Computed values

Calculations on Zn4Sn3SiP8 [C2] with r²SCAN yield a volume per atom of 22 Å³ per atom.

Calculations on triclinic Be2SiGePSbAs2 [P1] with r²SCAN (remark: doubtful: the gap is so narrow that the bands may be inverted) yield a CBM effective mass of 0.14 mₑ.